Calculated properties

Si vacancy with added 2 H near the interface of HfO2/SiO2 on Si0.75Ge0.25(001) strained to Si, 3.1 Å into the Si0.75Ge0.25 from interface 1, the upper (001) face of Si0.75Ge0.25 against SiO2 by hybrid DFT (HSE06) (remark: one site in one model; the defect moves or rebonds away from this site; not checked against measurements) → binding energy (positive if bound) relative to 2 separate atoms of interstitial H 6.6 Å into the Si0.75Ge0.25 (Fermi level at mid-gap of Si0.75Ge0.25) 4.72 eV, binding energy (positive if bound) relative to 2 separate atoms of interstitial H 6.6 Å into the Si0.75Ge0.25 (Fermi level at the CBM of Si0.75Ge0.25) 3.25 eV